Calculated properties

When K2Zn2HfSeS4 [C2/c] is calculated with HSE06, the computed least direct gap is 1.40 eV and the computed band gap with spin-orbit coupling is 1.37 eV.
We ran HSE06 on Tl₃NbO₄ [Pmn2₁] and found that its computed least direct gap is 3.51 eV, its computed band gap with spin-orbit coupling is 2.65 eV, its density is 6.81 g/cm³ and its energy above competing phases is 37 meV/atom.
When ordered Ga₀.₂Al₀.₈As [P2₁] is calculated with HSE06, the computed least direct gap is 2.31 eV and the computed band gap with spin-orbit coupling is 2.05 eV.
When phosphorus pentasulfide [P1̄] is calculated with HSE06, the computed least direct gap is 3.43 eV.